{"compound": "CdPb3S3Se", "space_group": "R3m", "method": "SevenNet-0 (machine-learned potential)", "remark": "without LO-TO splitting", "top zone-centre optical mode [cm⁻¹]": 252}
{"compound": "Ga4Al4TeSe7", "space_group": "P3m1", "system": "under uniaxial strain of -1% in the [11-20] direction", "method": "r2SCAN+D3(BJ)", "remark": "without LO-TO splitting", "top zone-centre optical mode [cm⁻¹]": 461}
{"compound": "Ta5Pt", "space_group": "C2/m", "system": "(100)-plane biaxial strain: -0.75%", "method": "GGA-PBEsol", "remark": "without LO-TO splitting", "top zone-centre optical mode [cm⁻¹]": 189}
{"compound": "CaZrP2O8", "space_group": "C2/m", "method": "r2SCAN+D3(BJ)", "remark": "without LO-TO splitting", "top zone-centre optical mode [cm⁻¹]": 1222}